According to PBEsol, Ge segregated to the coincidence interface between Mo(001) and TiN(001) (solute coverage 1 atom per 0.79 nm², 8:9 coincidence cell, 45° rotation, TiN strained -0.7% and -0.7%) (remark: the same calculation in r2SCAN missed its lab check; an idealized interface, with no sites tried inside the TiN) has a change in Griffith work of interfacial separation per solute atom (Rice-Wang, negative if embrittling), solute on the molybdenum fracture surface of -0.64 eV.